Q: What does PET-MAD-S 1.6 (machine-learned potential) give for Sc6Se2S3 (#12) (remark: without LO-TO splitting)?
A: The highest phonon wavenumber at q = 0 (without LO–TO splitting) is 356 1/cm.

Task: estimate the r2SCAN meta-GGA result for Rh3IrGe4 (#6).
Answer: cell length a 5.644 Å, cell parameter along the b axis 3.375 Å and lattice constant c 6.392 Å

Q: What does DFT (PBEsol) give for a neutral Ni monovacancy (V_Ni) (site 3 of 4) in LaY3Ni8 (#8) (36-atom supercell)?
A: The average DOS within approximately ±0.4 eV of the Fermi level is 0.668 states/eV per atom.

Q: What does DFT-LDA give for a Mg4Co(001) slab (#15) (15.6 Å slab) (remark: doubtful: it includes the strain energy of another functional's geometry)?
A: The E_surf is 0.9 J m⁻².

Task: estimate the v2-sregTM result for Rh6CoNiAl8 (#139).
Answer: average DOS within approximately ±0.4 eV of the Fermi level 0.373 states/eV per atom

Q: What does MVS give for a LaO2(010) slab (#12) (4.1 Å slab)?
A: The calculated minimum direct band gap is 3.665 eV.

Q: What does HSE06 hybrid DFT give for ordered Hg0.2Zn0.8Te (#119)?
A: The calculated minimum direct band gap is 1.534 eV.

Q: What does MACE-MPA-0 (machine-learned potential) give for MnCo2Ni2Pt3 (Cm)?
A: The compression modulus is 198 GPa.

Task: estimate the r2SCAN meta-GGA result for Li4OBrCl (#63).
Answer: electron band mass 0.51 m₀

Task: estimate the HSE06 hybrid DFT result for BaSr3Zn8Al2Sn6 (#42) (remark: doubtful).
Answer: average DOS within approximately ±0.4 eV of the Fermi level 0.177 states/eV per atom

Task: estimate the r2SCAN meta-GGA result for Hg replacing Zn (Hg_Zn) in wurtz-kesterite Ag2ZnSiS4 (sublattice concentration 1/4).
Answer: energy of substitution 1.6 eV

Q: What does HSE06 hybrid DFT give for W replacing Hf (W_Hf) in HfCo2Ga (#194) (12.5% W-doped)?
A: The average DOS within approximately ±0.4 eV of the Fermi level is 0.506 states/eV per atom.